r²SCAN predicts that an added Li atom in a-Ta₃₉Al₁₄N₄₇ (relaxation started from the biggest holes in the network, averaged over sites) (remark: a learned potential made the glass) has a QTAIM charge of Li at the saddle point of the hop with the smallest migration barrier of 0.85 e, a Li Bader volume in the transition state for the lowest-barrier migration hop of 2.7 Å3, a Li magmom at the transition state of the easiest hop of 0 μ_B and a d_NN(Li) at the saddle point of the lowest-barrier hop of 1.86 angstrom.